At the r²SCAN+rVV10 level, amorphous Si57H43 at 1.873 g/cm³ (remark: a learned potential made the glass) shows a Young's modulus of elasticity of 54.8 GPa, a ⟨CN⟩ of 4.00, an average bond length d<sub>avg</sub> of 2.334 Å, a formation energy E<sub>f</sub> of 0.174 eV per atom and a hydrostatic pressure P of 2.2 GPa.
At the r²SCAN with HSE06's shift level, a-Ti–Si–O (30.3 at.% Ti, 3 at.% Si and 66.7 at.% O) (remark: a learned potential made the glass) shows a theoretical optical band gap E<sub>g</sub> from the Tauc plot of 4.03 eV and an index of refraction at 633 nm of 2.364.
At the r²SCAN+rVV10 level, a-Y–Al–La–Sr–O–N (15.5 at.% Y, 11.6 at.% Al, 11.6 at.% La, 4.3 at.% Sr, 45.5 at.% O and 11.4 at.% N) (remark: a learned potential made the glass) shows a density of 4.908 g/cm3, a Young's modulus of elasticity of 90.2 GPa, a mean number of nearest neighbours around a cation of 5.43, an average bond length d<sub>avg</sub> of 2.290 Å and a formation energy E<sub>f</sub> of -3.10 eV per atom.
According to r²SCAN with HSE06's shift, amorphous Ta52Ga48 oxide (remark: a learned potential made the glass) has a theoretical optical band gap E<sub>g</sub> from the Tauc plot of 4.91 eV and an index of refraction at 633 nm of 1.978.
According to r²SCAN with HSE06's shift, a-Si–Zn–O (31 at.% Si, 3.4 at.% Zn and 65.5 at.% O) (remark: a learned potential made the glass) has a theoretical optical band gap E<sub>g</sub> from the Tauc plot of 5.95 eV and an index of refraction at 633 nm of 1.488.
According to r²SCAN with HSE06's shift, a-GeTe<sub>4</sub> (remark: a learned potential made the glass; this method failed a lab check: Tauc gap, between like materials) has a theoretical optical band gap E<sub>g</sub> from the Tauc plot of 0.599 eV.
According to r²SCAN with HSE06's shift, a-Sn–Si–In–Zr–O (17.9 at.% Sn, 7.9 at.% Si, 6.5 at.% In, 2.1 at.% Zr and 65.6 at.% O) (remark: a learned potential made the glass) has a theoretical optical band gap E<sub>g</sub> from the Tauc plot of 3.07 eV and an index of refraction at 633 nm of 1.941.
At the r²SCAN+rVV10 level, a-Ta–Si–La–O (20.6 at.% Ta, 7.3 at.% Si, 2.4 at.% La and 69.7 at.% O) (remark: a learned potential made the glass) shows a density of 6.377 g/cm3, a Young's modulus of elasticity of 83.9 GPa, a mean number of nearest neighbours around a cation of 5.40, an average bond length d<sub>avg</sub> of 1.958 Å and a formation energy E<sub>f</sub> of -3.07 eV per atom.
At the r²SCAN with HSE06's shift level, a-GeSbTe (atomic ratio Ge:Sb:Te = 26:43:31) (remark: a learned potential made the glass) shows an index of refraction at 1550 nm of 5.201.
According to r²SCAN with HSE06's shift, a-Hf–Al–O–N (22 at.% Hf, 16.6 at.% Al, 46 at.% O and 15.3 at.% N) (remark: a learned potential made the glass) has a theoretical optical band gap E<sub>g</sub> from the Tauc plot of 3.97 eV and an index of refraction at 633 nm of 2.097.
According to DFT (r2SCAN), a-Zr–Ti–Si–Y–O (13.3 at.% Zr, 9.9 at.% Ti, 5.8 at.% Si, 5.1 at.% Y and 65.8 at.% O) (remark: a learned potential made the glass) has a DC dielectric constant of 17.9.
According to hybrid DFT (HSE06), a-GeAsSe (atomic ratio Ge:As:Se = 17:18:65) (remark: a learned potential made the glass) has a theoretical band gap E<sub>g</sub> excluding band-tail states of 2.31 eV.
At the r²SCAN+D3 level, a-Ge<sub>2</sub>SiTe<sub>7</sub> (remark: a learned potential made the glass) shows a theoretical band gap E<sub>g</sub> excluding band-tail states of 1.02 eV.
According to DFT (r2SCAN), a-Si–Li–O (32.3 at.% Si, 2.1 at.% Li and 65.6 at.% O) (remark: a learned potential made the glass) has a DC dielectric constant of 3.97.
According to r²SCAN with HSE06's shift, a-La–Al–O–N (27.6 at.% La, 14.2 at.% Al, 48.8 at.% O and 9.3 at.% N) (remark: a learned potential made the glass) has a theoretical optical band gap E<sub>g</sub> from the Tauc plot of 3.93 eV and an index of refraction at 633 nm of 2.061.
According to r²SCAN with HSE06's shift, amorphous In70Ga30 oxide (remark: a learned potential made the glass) has an index of refraction at 633 nm of 2.076.
According to r²SCAN with HSE06's shift, amorphous Si88H12 at 2.281 g/cm³ (remark: a learned potential made the glass; this method failed a lab check: refractive index) has an index of refraction at 633 nm of 4.007.
At the r²SCAN+rVV10 level, a-GeTeSe (atomic ratio Ge:Te:Se = 7:15:78) (remark: a learned potential made the glass) shows a density of 4.513 g/cm3, a Young's modulus of elasticity of 14.5 GPa, a ⟨CN⟩ of 2.17, an average bond length d<sub>avg</sub> of 2.440 Å and a formation energy E<sub>f</sub> of 0.0327 eV per atom.
At the r²SCAN with HSE06's shift level, a-GeAsSe (atomic ratio Ge:As:Se = 32:14:54) (remark: a learned potential made the glass; this method failed a lab check: Tauc gap, between like materials) shows a theoretical optical band gap E<sub>g</sub> from the Tauc plot of 1.41 eV.
At the r²SCAN with HSE06's shift level, amorphous Si50K29Mg21 oxide (remark: a learned potential made the glass) shows a theoretical optical band gap E<sub>g</sub> from the Tauc plot of 5.56 eV and an index of refraction at 633 nm of 1.512.
At the a learned potential level, a-SiAsTeSe (atomic ratio Si:As:Te:Se = 11:18:45.4:25.6) shows a density of 4.665 g/cm3, a number density of 29.65 atoms/nm³ and a ⟨r⟩ of 2.477.
According to r²SCAN+rVV10, amorphous As17Sb13Se70 (remark: a learned potential made the glass) has a density of 4.699 g/cm3, a Young's modulus of elasticity of 17.5 GPa, an average bond length d<sub>avg</sub> of 2.497 Å and a formation energy E<sub>f</sub> of -0.0394 eV per atom.
According to DFT (r2SCAN), a-InGeSe (atomic ratio In:Ge:Se = 17:15:68) (remark: a learned potential made the glass) has a DC dielectric constant of 12.5.
At the r²SCAN+rVV10 level, a-Ta–La–O (23.5 at.% Ta, 7 at.% La and 69.4 at.% O) (remark: a learned potential made the glass) shows a density of 7.405 g/cm3, a Young's modulus of elasticity of 85.1 GPa, a mean number of nearest neighbours around a cation of 6.16, an average bond length d<sub>avg</sub> of 2.125 Å and a formation energy E<sub>f</sub> of -3.21 eV per atom.